Computed values

Compound & Case & Theory & Remark & E$_{B}$(Cu 2p3/2) (E$_{F}$ = 0, calibrated to one experimental line) [eV] & Cu 2p3/2 binding energy shift relative to the substrate peak [eV] & Cu 2p3/2 initial-state shift vs. the substrate line [eV] & Final-state term of ΔE$_{B}$(Cu 2p3/2) relative to the substrate peak [eV] \\
\hline
uncovered (111) face of copper & surface Cu atom (bonded to 9 Cu, and to As of the adsorbate; 0.1 Å above the adsorbate-free surface's top heavy atom) beside intact adsorbed AsH2(tBu), surface concentration Γ = 1.14 nm⁻² & r²SCAN ΔSCF on r²SCAN+rVV10 geometries & its lab check passed, but had no case like this & 933.02 & 0.22 & 0.33 & -0.11 \\